Simulation summary

RPBE gives the 7-atomic-layer N-terminated rock-salt TaN(111) interlayer between two C11b-type MoSi2(110) slabs (stack listed bottom to top, 3:7:3 surface unit cells, maximum strain 3.3%, twist between close-packed rows of successive crystals 19° then 19°) (remark: the same calculation in r2SCAN missed its lab check; an idealized interface) an adhesion work between TaN and the top MoSi2 of 0.61 J m-2.

RPBE gives the bcc W(110) / 1 atomic plane of bcc Ta(110) / bcc W(110) junction (listed from the bottom up, strained by up to 2.7%, close-packed rows parallel) (remark: the same calculation in r2SCAN missed its lab check; an idealized interface) a Dupré work of adhesion of the Ta/upper W interface of 5.78 J m-2.

RPBE gives the C54 TiSi2(001) / fcc Rh(111) junction (listed from the bottom up, matched at 1:3 surface cells, strained by up to 1.3%, close-packed rows parallel, with a the shortest axis and c the longest) (remark: the same calculation in r2SCAN missed its lab check; an idealized interface) an adhesion work W_a of Rh on underlying TiSi2 of 4.32 J m-2.

RPBE predicts that the coincidence interface of Al-terminated θ-CuAl2(001) with N-terminated WC-type TaN(0001) (domain-matched at 3:15 surface unit cells, 15° twist, TaN carrying strains of 0.1% and -3.7%) (remark: the same calculation in r2SCAN missed its lab check; an idealized interface; the partner is strained, as a thick film wouldn't be; a lower structure may exist; the parted face is only metastable) has a thermodynamic work of adhesion of 3.50 J m-2 and an ideal work of separation, with no transfer of interfacial atoms between the faces of 3.96 J m-2.

DFT-PBEsol gives the bcc Mo(110) / MnP-type PdSi(010) junction (listed bottom to top, common cell with 15:3 surface unit cells, peak strain 2.6%, successive crystals' close-packed directions rotated 2°) (remark: the same calculation in r2SCAN missed its lab check; an idealized interface) a work of adhesion between lower molybdenum and upper PdSi of 3.72 J m-2.

DFT-PBEsol predicts that the bcc W(110) / Mo-terminated A15 Mo3Si(001) junction (listed bottom to top, common cell with 20:6 surface unit cells, peak strain 1.7%, successive crystals' close-packed directions rotated 10°) (remark: the same calculation in r2SCAN missed its lab check; an idealized interface; a lower structure may exist) has a work of adhesion between lower tungsten and upper Mo3Si of 5.35 J m-2.

DFT (r2SCAN) gives the hcp Ru(0001) / 4 atomic planes of CsCl-type NiAl(110) / hcp Ru(0001) junction (listed bottom to top, 13:7:13 surface-cell match, strain ≤ 1.5%, close-packed rows parallel) (remark: this method missed its lab check; an idealized interface) a thermodynamic work of adhesion, upper ruthenium on NiAl of 4.13 J m-2.

DFT-PBEsol gives the fcc Ir(111) / D022 Al3Nb(112) junction (listed bottom to top, common cell with 13:3 surface unit cells, peak strain 2.2%, successive crystals' close-packed directions rotated 21°) (remark: the same calculation in r2SCAN missed its lab check; an idealized interface) a work of adhesion between lower iridium and upper Al3Nb of 4.46 J m-2.